DFT results

Formula & Space group & System & Method & Density of states within about 0.4 eV of the Fermi level [states/eV per atom] \\
\hline
Sc5Ni2Sn & Fmmm, No. 69 & - & r²SCAN & 1.081 \\
La2AlSi & Pmc21, No. 26 & Ge_Si center, 1 out of 8 & GGA-PBEsol & 0.914 \\